DFT results

Compound & Symmetry & System & Method & Work of adhesion W$_{ad}$ on Li(001) (r2SCAN) [J/m²] \\
\hline
antifluorite Li2Te & Fm-3m & partner: Li(001) & r2SCAN & 0.29 \\